O2TeY2 in I4/mmm, tetragonal (biaxial ε∥ = -1%, (110) plane) was studied in optB88-vdW, where its V/N equals 19.0 Å³ per atom.
Within PBEsol+U, F6NiSr2 in P-3m1, trigonal is found to have a magnetization M of 0.22 μB per atom.
Hg3AsI3 in Pm was studied in DFT-PBEsol (remark: doubtful: the gap is so narrow that the bands may be inverted), where its average electron effective mass equals 0.05 mₑ.
ScGe2SbTe5 in P3m1 (at 3 GPa) was studied in DFT (LDA) (remark: doubtful: the gap is so narrow that the bands may be inverted), where its average electron effective mass equals 0.45 mₑ.
Within hybrid DFT (HSE06), AuLa2LiO2Se2 in P-4m2, tetragonal is found to have a formation enthalpy of -2.36 eV per atom.
AlGaSSeTe in Pc, monoclinic (+3.38% shear deformation between [100] and [010]) was studied in hybrid DFT (HSE06), where its theoretical minimum direct band gap equals 2.794 eV.
In3MnRu2 in P4/mmm, tetragonal (same cell size and shape as MnCo2In3) was studied in MS1, where its magnetization M equals 0.53 μB per atom.
HfN5Sc5 in C2/m, monoclinic (at p = 3 GPa) was studied in r²SCAN+SOC, where its theoretical bandgap equals 0.00 eV.
Within DFT-PBEsol, AsCuLiRb in P21/m, monoclinic is found to have an average electron effective mass of 0.29 mₑ.
As2OSr4 in I4mm, tetragonal was studied in B3LYP, where its theoretical minimum direct band gap equals 2.418 eV.
Within DFT-PBEsol, MgN2Zr in I41/amd, tetragonal is found to have a hole effective mass (harmonic mean over directions) of 0.420 mₑ, a Hill shear modulus of 139.8 GPa, a Hill-averaged Young's modulus of 339.5 GPa, an elastic stiffness coefficient c11 of 417.4 GPa and an elastic stiffness coefficient c12 of 126.9 GPa.
Within rev-vdW-DF2, Hf2Se3SnTe3 in P3m1, trigonal is found to have a V/N of 28.4 Å³ per atom.